First-principles data

## reaction AlH2(acac)* → AlH(acac)* + H* on Ru(0001), acac: acetylacetonate
r²SCAN+rVV10//rev-vdW-DF2 results
remark: the same calculation in rev-vdW-DF2 missed its lab check
transition-state energy relative to the adsorbed reactant: 0.07 eV
transition-state energy referenced to the vapour-phase reactant: -3.96 eV